Simulation summary

cubic perovskite FeSrO3 / DFT (PBEsol) / crystal density: 5.816 g/cm³ / mean nearest-neighbour distance: 2.055 Å / unit-cell parameter a: 3.795 Å / mean distance d_avg of the 6 nearest atoms from the Fe site: 1.898 Å; vs measured: density 5.488 g/cm³ (perovskite, from unit-cell volume), a = 3.87 Å (perovskite, cubic or pseudocubic perovskite cell; oxygen content given as 3-x)